DFT results

Crystal  Space group  Case  Functional  Remark  Energy relative to the P21/m order [meV/atom]
BiSbSe3  #8  -  GGA-PBEsol  -  -0.735
Mo2SSe3  Pmn21  -  r2SCAN+D3(BJ)  -  0.284
SbSeCl  #6  -  SG4  doubtful: it includes the strain energy of another functional's geometry  145.0
SnPTe3  #6  Pm configuration, 67% heteroatomic pairs  BEEF-vdW  doubtful: it includes the strain energy of another functional's geometry  18.55
TeAsI  #5  -  vdW-DF-cx  doubtful: it includes the strain energy of another functional's geometry  82.98
ScBiS3  P-1  P-1 order with 58% unlike pairs  r²SCAN  -  19.63
AgAuS  #15  -  r2SCAN+D3(BJ)  doubtful: the cells may differ in a second way, such as a distortion that only some of them made, so their differences needn't come from the stated change  6.873
ZrSeTe  P1  -  vdW-DF-C09  doubtful: it includes the strain energy of another functional's geometry  -3.333
AgNCO  #6  Pm configuration, 0% heteroatomic pairs  SevenNet-l3i5 (machine-learned potential)  doubtful: it includes the strain energy of another functional's geometry  238.2